DFT results

At the DFT-PBEsol level, the band of the O-H stretch of OH bonded to Hf and Si (one mode per cell) at the reacting site after the step Hf-O-H* + ZnEt2 → Hf-O-ZnEt* + C2H6 (earlier: HfCl4 binds at O-H and loses Cl as HCl, then H2O replaces the grafted group's Cl with OH, releasing HCl (three times)) on α-cristobalite SiO₂(101) slab bearing 4.9 single silanols (≡Si-OH) per square nanometer of surface (supercell cross-section 1.6 nm²) (remark: another conformer than in r2SCAN+rVV10; the product may have lower forms) shows a mean length of the stretching bonds of 0.985 Å.

According to r2SCAN+rVV10, the band of the Ga-O stretch of O bonded to Ga and Si (the higher in wavenumber of 2 such; one mode per cell) at the reacting site after the step O-H* + O-Si(SiCl3)Cl2* → (O)2Si(SiCl3)Cl* + HCl (earlier: Si2Cl6 binds at O-H and loses Cl as HCl; SiCl3 = trichlorosilyl) on amorphous InGaZnO₄ with a surface OH density of 6.9 nm⁻² (supercell cross-section 1.2 nm²) (remark: one small patch, and a learned potential made the glass; the product may have lower forms) has a mean length of the stretching bonds of 1.817 Å, a Cartesian force constant between the bond's two atoms (along the bond) of 15.2 eV/Å² and a share of the named motion in the band of 75 %.

At the r2SCAN+rVV10 level, the band of the Hf-O stretch of O bonded to C and Hf (one mode per cell) at the reacting site after the step Si-H* + Hf(MeCp)2Me(OMe) → Si-Hf(MeCp)2(OMe)* + CH4 on hydrogen-terminated silicon (100)-(2×1) with one hydrogen atom at each end of every dimer (supercell cross-section 1.2 nm²) (remark: the product may have lower forms) shows a mean length of the stretching bonds of 1.928 Å and a Cartesian force constant between the bond's two atoms (along the bond) of 20.4 eV/Å².